LaCrOSe2 [Pnma] | r²SCAN | theoretical Kane energy at the minimum direct band gap 1.84 eV